Computed values

formula	symmetry	case	method	remark	result
Sr2InAs2	Cc	point defect V_In^×, calculated in a cell of 30 atoms	GGA-PBEsol	-	density of states N(E) averaged over approximately EF ± 0.4 eV 0.221 states/eV per atom
La6C2BiSb	Fm-3m	-	HSE	-	density of states N(E) averaged over approximately EF ± 0.4 eV 0.581 states/eV per atom; G_Hill 43.39 GPa; VRH Young's modulus 107.0 GPa; enthalpy of mixing ΔH_mix from the Pm-3m end members La3CSb and La3CBi 0.853 meV atom⁻¹; VRH Poisson's ratio 0.233; longitudinal wave speed cL in a polycrystal 4.210 km s⁻¹
YRuAl11	P-1	neutral Al vacancy (next to 10 Al), 26-atom cell	r²SCAN	-	density of states N(E) averaged over approximately EF ± 0.4 eV 0.346 states/eV per atom
Zr5Si2As	Fmmm	-	HSE	-	density of states N(E) averaged over approximately EF ± 0.4 eV 0.636 states/eV per atom
Sr4MoAlO8	Cmmm	point defect V_Sr^× (site 1 of 2), calculated in a cell of 28 atoms	GGA-PBEsol	-	density of states N(E) averaged over approximately EF ± 0.4 eV 0.002 states/eV per atom; cell spin magnetic moment 0.000 Bohr magnetons
HfPd	Cmcm	point defect Pt_Pd, 1 of 12 replaced	HSE	-	density of states N(E) averaged over approximately EF ± 0.4 eV 0.452 states/eV per atom
Ti2WNi	P4/mmm	-	optB88-vdW	-	density of states N(E) averaged over approximately EF ± 0.4 eV 0.946 states/eV per atom
WTiO4	I-4m2	point defect F_O (next to 2 Ti and 1 W), dopant: F, 25%	HSE	-	density of states N(E) averaged over approximately EF ± 0.4 eV 0.206 states/eV per atom
Fe6IrAl	C2/m	-	GGA-PBEsol	-	density of states N(E) averaged over approximately EF ± 0.4 eV 0.860 states/eV per atom; spin polarization around the Fermi energy -13.94 %; maximum local spin moment 2.455 Bohr magnetons
Ti2Ir5Rh	I4/mmm	-	GGA-PBEsol	-	density of states N(E) averaged over approximately EF ± 0.4 eV 0.755 states/eV per atom; enthalpy of mixing ΔH_mix from the Pm-3m end members TiIr3 and TiRh3 -1.588 meV atom⁻¹
AlB2-type TiB2	P6/mmm	-	rSCAN	-	density of states N(E) averaged over approximately EF ± 0.4 eV 0.136 states/eV per atom
LaYPd2	P4/mmm	point defect H_i^×, calculated in a cell of 32 atoms	r²SCAN	-	density of states N(E) averaged over approximately EF ± 0.4 eV 0.712 states/eV per atom
Ta4Cr2C3	P3m1	point defect W_Ta (site 4 of 4), 1 of 16 replaced	r²SCAN+SOC	-	density of states N(E) averaged over approximately EF ± 0.4 eV 0.420 states/eV per atom
Ba5InAl5	P-6m2	point defect Ga_Al (4-fold site), 1 of 15 replaced	rev-vdW-DF2	doubtful: the cells may differ in a second way, such as a distortion that only some of them made, so their differences needn't come from the stated change	density of states N(E) averaged over approximately EF ± 0.4 eV 0.611 states/eV per atom
FePtPd2	P4/mmm	point defect Pd_Fe^×, calculated in a cell of 32 atoms	BEEF-vdW	-	density of states N(E) averaged over approximately EF ± 0.4 eV 0.994 states/eV per atom; spin polarization around the Fermi energy -38.03 %; cell spin magnetic moment 29.84 Bohr magnetons; maximum local spin moment 3.227 Bohr magnetons
Mg3Ir2ZnSi2	P3m1	Cd substituting for Mg (next to 4 Ir, 4 Mg and 3 Si), 1 in 12	optB88-vdW	-	density of states N(E) averaged over approximately EF ± 0.4 eV 0.246 states/eV per atom
TaNb6In	Pm-3	Ag substituting for In, 1 in 4	r²SCAN	-	density of states N(E) averaged over approximately EF ± 0.4 eV 1.001 states/eV per atom
HfCrN	P4/nmm	point defect Ni_Cr, 1 of 8 replaced	r²SCAN	doubtful: the cells may be in different spin or electronic states, so their differences needn't come from the stated change	density of states N(E) averaged over approximately EF ± 0.4 eV 0.401 states/eV per atom; cell spin magnetic moment 2.463 Bohr magnetons
Mg5ZnGa4	P4/mmm	neutral Zn-on-Ga antisite (site 2 of 2), 40-atom cell	optPBE-vdW	-	density of states N(E) averaged over approximately EF ± 0.4 eV 0.360 states/eV per atom
Pt2Cu5Zn	Pbam	-	HSE	-	density of states N(E) averaged over approximately EF ± 0.4 eV 0.166 states/eV per atom
Sn3Ge8C3	Cm	point defect Ge_i^×, calculated in a cell of 42 atoms	GGA-PBEsol	-	density of states N(E) averaged over approximately EF ± 0.4 eV 0.196 states/eV per atom
In7GeN6As2	P1	close pair	GGA-PBEsol	-	density of states N(E) averaged over approximately EF ± 0.4 eV 0.103 states/eV per atom
ScCoNiGa	F-43m	point defect Co_Sc^×, calculated in a cell of 32 atoms	GGA-PBEsol	-	density of states N(E) averaged over approximately EF ± 0.4 eV 0.749 states/eV per atom; spin polarization around the Fermi energy -11.70 %; cell spin magnetic moment 5.691 Bohr magnetons; maximum local spin moment 1.373 Bohr magnetons
Ag12InAl3	P4/mmm	-	GGA-PBEsol	doubtful	density of states N(E) averaged over approximately EF ± 0.4 eV 0.318 states/eV per atom
CrTi2ZrN4	P4/mmm	point defect Hf_Zr, 1 of 4 replaced	r²SCAN	-	density of states N(E) averaged over approximately EF ± 0.4 eV 0.410 states/eV per atom; spin polarization around the Fermi energy 3.19 %; cell spin magnetic moment 10.43 Bohr magnetons; maximum local spin moment 2.698 Bohr magnetons
TiV5W2	I4/mmm	-	GGA-PBEsol	-	density of states N(E) averaged over approximately EF ± 0.4 eV 1.380 states/eV per atom
CaMgScIn	F-43m	Cd substituting for Mg, 1 in 8	GGA-PBEsol	-	density of states N(E) averaged over approximately EF ± 0.4 eV 0.674 states/eV per atom
CaRuIrSi2	I-4m2	-	rev-vdW-DF2	-	density of states N(E) averaged over approximately EF ± 0.4 eV 0.414 states/eV per atom
CeO	Fm-3m	neutral H interstitial, 32-atom cell	r²SCAN+D3(BJ)+SOC	-	density of states N(E) averaged over approximately EF ± 0.4 eV 1.927 states/eV per atom
In5N2PAs2	Imm2	point defect V_In^× (next to 3 N), calculated in a cell of 30 atoms	r²SCAN+D3(BJ)	-	density of states N(E) averaged over approximately EF ± 0.4 eV 0.327 states/eV per atom
Ca3Zn2Ga9	C2/m	point defect Ba_Ca (12-fold site), 1 of 6 replaced	r²SCAN	-	density of states N(E) averaged over approximately EF ± 0.4 eV 0.326 states/eV per atom
SiGe	R3	-	GGA-PBEsol	-	density of states N(E) averaged over approximately EF ± 0.4 eV 0.203 states/eV per atom